First-principles data

compound	space group	functional	remark	energy of mixing from BeZn4Te5 and BeHg4Te5 in the R3m structure [meV/atom]
BeZn<sub>2</sub>Hg<sub>2</sub>Te<sub>5</sub>	Pm, no. 6	HSE06 hybrid DFT	doubtful: it includes the strain energy of another functional's geometry	4.236